Within transition-state theory on optB88-vdW//r2SCAN+rVV10 (no better than guessing on published processes), the initial uptake of Ge2H6 with no inhibitor on Si0.5Ge0.5(100)-(2×1), with one Cl on each dimer atom versus amorphous SiO2 with 4.1 OH per nm² (precursor at 10 Pa) (remark: r2SCAN+rVV10 missed its lab check on sticking probabilities; first steps on ideal surfaces, not a film's selectivity; one patch of a glass that a learned potential made; the limits are for a further step that takes 1 s or no time; the slab has a lower form; this approach missed its lab check on selectivity; uptake on Cl-terminated SiGe may be too low) is found to have a lower bound of the base-10 logarithm of the relative uptake rate on chlorine-terminated SiGe versus SiO2 at 400 °C of -6.6, a lower bound of the base-10 logarithm of the relative uptake rate on chlorine-terminated SiGe versus SiO2 at 500 °C of -7.5, a lower bound of the base-10 logarithm of the relative uptake rate on chlorine-terminated SiGe versus SiO2 at 600 °C of -8.2, a log10 relative uptake rate on Cl-terminated SiGe vs. SiO2 at 400 °C (upper limit) of 0.2, a log10 relative uptake rate on Cl-terminated SiGe vs. SiO2 at 500 °C (upper limit) of 0.2 and a log10 relative uptake rate on Cl-terminated SiGe vs. SiO2 at 600 °C (upper limit) of 0.2.